Calculated properties

barium copper bismuth selenide (BaCuBiSe3) (#11), (010) surface, 6.2 Å film / r2SCAN+SOC / electron affinity (EA): 3.72 eV
ZrTaC2 (P4/nmm) / MACE-MPA-0 (machine-learned potential) / formation enthalpy: -0.78 eV per atom
scandium zirconium nitride (ScZr4N4) (#87), (001) surface, 4.5 Å film / r2SCAN+SOC / vacuum work function: 2.50 eV
SrAu3Sn2 intermetallic (#12), (110) surface, 9.2 Å film / r2SCAN+SOC (remark: doubtful: it includes the strain energy of another functional's geometry) / surface energy: 0.63 J m⁻²
barium zinc germanide (BaZnGe), slab model of the (11-20) surface, about 9 Å thick, with Sr for the outermost Ba / optB88-vdW / ionization energy: 3.23 eV
NbPd2 (Immm) / OFR2 / electronic density of states near the Fermi level (within about 0.4 eV): 0.635 states/eV per atom
barium hafnium arsenide (BaHfAs2) (#166), (11-20) surface, 8.0 Å film / PET-OMat-S (machine-learned potential) / surface energy: 0.62 J m⁻²
potassium cadmium arsenide (KCdAs) (#129), (100) surface, 11.3 Å film / PBEsol / ionization energy: 3.37 eV
HfCo2Al (Fm-3m), neutral Co-on-Al antisite, 32-atom cell, from the pure elements / MACE-MPA-0 (machine-learned potential) / defect formation energy: 2.14 eV
titanium vanadium silicide (TiV2Si6) (#21), (001) surface, 12.8 Å film / PBEsol / vacuum work function: 4.30 eV
yttrium fluoroselenide (YSeF) (#194), arsenic-for-selenium substitution, 1 in 8 / HSE06 / theoretical E_LUMO − E_HOMO: 0.000 eV
CoPt2Ni9 intermetallic (#123), gallium-for-platinum substitution, 1 in 8 / PBEsol / energy of substitution: -0.93 eV